Computed values

r2SCAN predicts that orthorhombic CaZrO<sub>3</sub> (No. 62) has an electron DOS mass of 0.95 m_0, a m*<sub>DOS</sub>,h of 3.88 m_0, a minimum energy separation to the next conduction band for states near the CBM of 0.08 eV, an electron effective mass in the lightest direction of 0.82 m_0, a heaviest principal electron mass of 1.28 m_0 and a splitting between the spin-up and spin-down conduction band minima of 0.00 eV.
strained cells' stresses (r²SCAN+rVV10) predicts that sulvanite Cu<sub>3</sub>NbSe<sub>4</sub> (temperature: 600, bands: hse06, carriers: holes, doping: 19) has a longitudinal elastic modulus (AMSET input) of 77 GPa.
isotropic Eliashberg theory in r²SCAN gives Nb<sub>5</sub>Ge (No. 65) an isotropic Migdal–Eliashberg critical temperature of 2.1 K.
r2SCAN predicts that the (10-10) surface of Ti<sub>3</sub>SnN<sub>2</sub> (No. 194) has a vacuum work function of 3.35 eV.
r2SCAN gives the (105) surface of NdFe2Ge2 (I4/mmm) a vacuum work function of 3.65 eV.
harmonic phonons in HSE06 (as a correction to r²SCAN's) predicts that andalusite (Al<sub>2</sub>SiO<sub>5</sub>) has an rms vibrational amplitude of oxygen along a single axis at 298 K with the HSE06 hybrid functional of 0.07 Å and a centroid of the O partial phonon DOS (HSE06) of 548 cm⁻¹.
a fit to the RPA's screening (on r²SCAN's bands) gives defect chalcopyrite HgAl<sub>2</sub>Te<sub>4</sub> a screening wave vector of 1.13 Å⁻¹.
DD-r²SCANH predicts that CrN2 (P63/mmc) has a smallest vertical gap relative to the band gap E<sub>g</sub>, both from DD-r2SCANH of 0.00 eV.
r2SCAN predicts that La<sub>3</sub>ZnO (No. 63) has a mass per unit volume of 6.57 g/cm3, an energy above the convex hull of competing phases of 39 meV/atom, a crystal binding energy relative to isolated atoms of 4.55 eV/atom and a density of states at the Fermi level of 0.69 per eV per atom.
r2SCAN gives Mg<sub>6</sub>GeO<sub>8</sub> (No. 225) a shear elastic modulus of 113 GPa and an E of 272 GPa.
derived from AMSET without the carriers' screening of phonons (r²SCAN's bands fitted to HSE06's, with spin-orbit coupling), and from the phonons' Boltzmann equation (r²SCAN+rVV10) gives Ba<sub>3</sub>(BO<sub>3</sub>)As (No. 194) a maximum p-type thermoelectric figure of merit at 900 K (κ<sub>L</sub> scaled from 300 K) of 0.618.
r²SCAN+rVV10 predicts that BiSc<sub>4</sub>Te<sub>3</sub> (No. 194) (no spin) has a volume of 25.8 Å³ per atom.
r²SCANh predicts that Bi<sub>2</sub>Si<sub>3</sub>O<sub>9</sub> (No. 176) has a volume of 13.7 Å³ per atom.
r²SCAN+rVV10 predicts that the (110) surface of Pb<sub>7</sub>SnTe<sub>8</sub> (No. 225) has a γ<sub>surf</sub> of 0.42 J/m².
r2SCAN predicts that Y<sub>2</sub>Sc<sub>3</sub>Rh<sub>2</sub> (No. 15) has a mass per unit volume of 5.34 g/cm3, an energy above the convex hull of competing phases of 14 meV/atom and a density of states at the Fermi level of 1.04 per eV per atom.
anisotropic Eliashberg theory in r²SCAN gives Sc2ZrN3 (P-3m1) (spin-orbit: if heavy) a superconducting transition temperature from anisotropic Eliashberg theory in r2SCAN, including any correction for spin-orbit coupling of 0.6 K.